Computed values

KSbO3-type Bi3Os3O11 by r2SCAN meta-GGA (remark: the magnetic order is undecided) → magnetic moment 0.04 Bohr magnetons per atom